orthorhombic ordered In0.2Al0.8N (Imm2)
functional: r2SCAN meta-GGA
energy of formation: -1.32 eV per atom

orthorhombic Fe11Si (Cmmm)
functional: TM
remark: doubtful: it includes the strain energy of another functional's geometry
energy of formation: -0.11 eV per atom